Calculated properties

Within DFT (PBEsol), Sr2PbC3O9 in C2, monoclinic is found to have a ΔEf of -2.03 eV/atom. monteponite (CdO) was studied in rev-vdW-DF2, where its ΔEf equals -1.18 eV/atom. In the lab, CdO (Fm-3m) shows a formation enthalpy of -258.2 kJ/mol, or -1.338 eV/atom (fcc, 298 K). Within hybrid DFT (HSE06), KAgReCl6 in P312 is found to have a ΔEf of -1.04 eV/atom. Within r2SCAN+rVV10, ordered SnTe0.125S0.875 in Cm, monoclinic is found to have a ΔEf of -0.50 eV/atom. Within MACE-MPA-0 (machine-learned potential), MgSc2SnO6 in P-3m1, trigonal (remark: doubtful: it relaxed to a cell whose proportions differ from the given one's by over 8%) is found to have a ΔEf of -2.75 eV/atom. Ba4CoNi3Ga8 in Cm, monoclinic was studied in r2SCAN+rVV10 (remark: doubtful: it includes the strain energy of another functional's geometry), where its ΔEf equals -0.42 eV/atom. HfTaW2Si2 in Fmm2, orthorhombic was studied in rev-vdW-DF2 (remark: doubtful: it includes the strain energy of another functional's geometry), where its ΔEf equals -0.35 eV/atom. Rb2KTa3O9 in P3m1, trigonal was studied in DFT (r2SCAN), where its ΔEf equals -2.86 eV/atom. Sc2LiGa2 in P4/mbm, tetragonal was studied in r2SCAN+rVV10, where its ΔEf equals -0.51 eV/atom. LiH3SO in C2/m, monoclinic was studied in RPA@r2SCAN, where its ΔEf equals -0.86 eV/atom. Nb2CSe2 in P-3m1, trigonal was studied in r2SCAN+D3(BJ), where its ΔEf equals -0.93 eV/atom. Zr3Sn in Pm-3m, cubic was studied in r2SCAN+SOC (remark: doubtful: it includes the strain energy of another functional's geometry), where its ΔEf equals -0.41 eV/atom.